Compound, Symmetry, System, Functional, Remark, Result, expt.
rhombohedral Li3CuCl4, #160, "oxygen substitutional on chlorine (site 4 of 4), 1 out of 16", HSE06, -, computed maximum bandgap in the neighbourhood of the Fermi energy 3.302 eV; computed occupied-unoccupied gap 0.441 eV; net magnetic moment of the simulation cell (spin only) 1 Bohr magnetons; largest on-site spin moment 0.553 Bohr magnetons, -
orthorhombic Sc2Si3, #43, -, r2SCAN, -, lattice parameter along the a axis 9.028 angstrom; lattice constant b 13.72 angstrom; lattice parameter c 5.330 angstrom, -
(11-20)-oriented rhombohedral Cd2Zn2S3Te surface, #160, 10.1 Å slab, GAM, -, computed minimum vertical band gap 1.403 eV, -
CdI2-type SnSe2, -, "calcium substitutional on tin, 1 out of 9", r2SCAN+D3(BJ), -, computed maximum bandgap in the neighbourhood of the Fermi energy 0.495 eV; computed occupied-unoccupied gap 0.000 eV, undoped SnSe2 (P-3m1): band gap = 1.02 eV
trigonal HfSn2Se6, #162, "two-dimensional structure, 2 monolayers", HSE12s, -, E_vac − E_CBM 5.65 eV, -
tetragonal CaAu4Ag2, #139, -, LDA, -, D(E) averaged from about 0.4 eV below to about 0.4 eV above EF 0.334 states/eV per atom, -
orthorhombic Ba3LaSr4Zn2, #38, -, vdW-DF-cx, doubtful: it includes the strain energy of another functional's geometry, ΔHf 0.06 eV/atom, -
monoclinic PdNb2Se6, #12, -, HSE06+D3(BJ), -, D(E) averaged from about 0.4 eV below to about 0.4 eV above EF 0.131 states/eV per atom, -
PtCoO2, R-3m, "Mn substituting for Pt, 1 in 7", PBEsol, -, ΔE_sub -0.92 eV, -
orthorhombic La2MnIr4As3, #21, "antimony substitutional on arsenic (4-fold site), 1 out of 9", r2SCAN, not the ground state, ΔE_sub 0.30 eV, -
orthorhombic MnFe3Co4Ni8, #25, -, BLYP, -, D(E) averaged from about 0.4 eV below to about 0.4 eV above EF 0.913 states/eV per atom; spin polarisation near the Fermi level -28.11 %; largest on-site spin moment 3.002 Bohr magnetons, -
(010)-oriented orthorhombic Zr6FeCo5 surface, #65, 6.7 Å slab, PBEsol, -, computed band gap 0.00 eV, -
Ti3B4, Immm, "(100) surface, 4.5 Å film", PET-OMat-S (machine-learned potential), -, surface formation energy 3.38 J/m2, -
triclinic Ba2HgPSb, #2, "neutral mercury vacancy, calculated in a cell of 30 atoms", HSE06, -, computed maximum bandgap in the neighbourhood of the Fermi energy 0.970 eV; computed occupied-unoccupied gap 0.970 eV, -
(100)-oriented tetragonal CaPdGa2Ge surface, #107, 6.2 Å slab, r2SCAN, -, mean distance to the closest neighbouring atom 2.647 angstrom; film thickness measured between the outermost atomic centers 4.433 angstrom; minimum atomic pair distance r_min 2.506 angstrom, -
monoclinic SnSi2N4, #9, "neutral tin vacancy, vs. pure elements, 28 atoms/cell", PBEsol, -, energy of formation 7.23 eV, -
C14 TiCr2, P63/mmc, -, r2SCAN+rVV10, -, ΔHf 0.09 eV/atom, -
(101)-oriented tetragonal Zr4AlAs surface, #124, 8.4 Å slab, r2SCAN, -, D(E) averaged from about 0.2 eV below to about 0.2 eV above EF 0.806 states/eV per atom, -
rhombohedral Ga4Al3As7, #146, "neutral gallium vacancy (site 1 of 2), calculated in a cell of 56 atoms", r2SCAN, -, average outward relaxation of the first-neighbor shell around the defect -0.187 angstrom; maximum atomic displacement in the host lattice 0.196 angstrom, -
tetragonal Ca8Bi5S, #82, -, r2SCAN, -, D(E) averaged from about 0.4 eV below to about 0.4 eV above EF 0.406 states/eV per atom, -
orthorhombic Ca2Ni4AlSi3, #21, "antimony substitutional on silicon (4-fold site), 1 out of 9", OFR2, doubtful: it includes the strain energy of another functional's geometry, ΔE_sub 0.25 eV, -
tetragonal Mn3GeC, #140, -, BEEF-vdW, -, net magnetic moment μ 0.89 μ_B/atom, -
(11-20)-oriented rhombohedral CdZn3S4 surface, #160, 3.9 Å slab, LDA, doubtful: it includes the strain energy of another functional's geometry, surface formation energy 0.45 J/m2, -
trigonal Mo2Al, #164, -, PBEsol, -, elastic tensor component C13 119.6 GPa; elastic tensor component C33 387.0 GPa; elastic tensor component C44 74.07 GPa; Poisson's ratio (Voigt–Reuss–Hill average) 0.320; vL (polycrystal) 6.478 km s⁻¹; S-wave velocity of the polycrystalline material 3.334 km s⁻¹, -